| Formula | Space group | Method | ΔHf [eV/atom] |
|---|---|---|---|
| MgAl2Ti5N9H2 | R3m, No. 160 | r2SCAN | -1.43 |